Calculated properties

- R-type InSe bilayer shifted halfway from AbbA BccB to AbbA CaaC stacking, sites labeled bottom to top, uppercase for anions and lowercase for cations: HSE06-D3(BJ) on r2SCAN+rVV10 geometries (remark: not checked against measurements; sensitive to the layer spacing, which this method didn't relax) energy difference ΔE from the AbbA BccB stacking order 29.64 meV per unit cell
- bilayer of GaSe-type In2SSe (Se-In-In-S from the bottom) on InSe in AbbA CaaC stacking, site letters run upward, cations lowercase and anions uppercase, layers constrained to equal in-plane lattice constants: r2SCAN+rVV10 (remark: not checked against measurements) energy difference ΔE from the AbbA BccB stacking order -0.26 meV per unit cell, interlayer spacing d (between the facing atomic planes) 3.142 Å, electrostatic potential offset between vacuum plateaus (top minus bottom) -170.2 mV, interlayer shear mode (SM) frequency for rigid layers 12.8 1/cm, interlayer breathing frequency ω_LB in the rigid-layer model 23.4 1/cm, electron transfer from the bottom layer to the top layer -0.24 ×10¹² cm⁻²